First-principles data

1. CrAg₆F₁₂ (#148), (101̄1) surface plane: DFT-r2SCAN specific surface energy 0.38 J m-2
2. Au₃BaSb (#63), (001) surface plane: DFT-r2SCAN specific surface energy 0.59 J m-2
3. Bi₂SrO₆ (#162), (0001) surface plane: DFT-r2SCAN specific surface energy 0.74 J m-2
4. Na2S4O6·2H2O (C2), (201) surface: r2SCAN+rVV10 specific surface energy 0.32 J m-2
5. MgRhSb (F-43m), (111) surface: DFT-r2SCAN specific surface energy 0.98 J m-2
6. Pb₂ScSbO₆ (lead scandium antimonate) (#44), (101) surface plane: DFT-r2SCAN specific surface energy 1.05 J m-2
7. Be₂MgTe₃ (#9), (331̄) surface plane: DFT-r2SCAN specific surface energy 0.38 J m-2
8. SiClF₃ (trifluorochlorosilane) (#4), (100) surface plane, alternative slab cut: r2SCAN+rVV10 specific surface energy 0.13 J m-2
9. Al₂MgSiN₄ (#31), (120) surface plane: r2SCAN+rVV10 specific surface energy 2.43 J m-2
10. ZnCd₂Se₃ (#44), (100) surface plane: r2SCAN+rVV10 specific surface energy 0.48 J m-2
11. As2Cl (C2/m), (001) surface: r2SCAN+rVV10 specific surface energy 0.16 J m-2
12. Ni5Al3 (Cmmm), (001) surface, no spin: DFT-r2SCAN specific surface energy 2.31 J m-2
13. Ni3P (I-4), (101) surface, no spin: DFT-r2SCAN specific surface energy 1.89 J m-2
14. wurtzite lithium bromide, (101̄0) surface plane: DFT-r2SCAN specific surface energy 0.20 J m-2
15. YMn4Al8 (I4/mmm), (001) surface: DFT-r2SCAN specific surface energy 1.71 J m-2
16. Al₂Ta₃Si₄ (#70), (031) surface plane: DFT-r2SCAN specific surface energy 2.17 J m-2
17. Ag₂Sr₂O₅ (#33), (001) surface plane: r2SCAN+U+rVV10 specific surface energy 0.90 J m-2
18. olivine cadmium orthogermanate, (201) surface plane: r2SCAN+rVV10 specific surface energy 1.18 J m-2
19. Ni₃Fe₅Y₂B₂ (#183), (202̄1) surface plane: DFT-r2SCAN specific surface energy 2.25 J m-2
20. Ca3Al2O6 (I4/mmm), (001) surface: DFT-r2SCAN specific surface energy 1.01 J m-2
21. Cd₃Mg₂TeS₄ (#4), (100) surface plane: DFT-r2SCAN specific surface energy 0.42 J m-2
22. C15 Co₂Hf, (331) surface plane: DFT-r2SCAN specific surface energy 2.57 J m-2
23. BeTa₄B₃ (#38), (213) surface plane: DFT-r2SCAN specific surface energy 3.71 J m-2
24. PdSe (palladium(II) selenide) (#135), (310) surface plane: DFT-r2SCAN specific surface energy 0.76 J m-2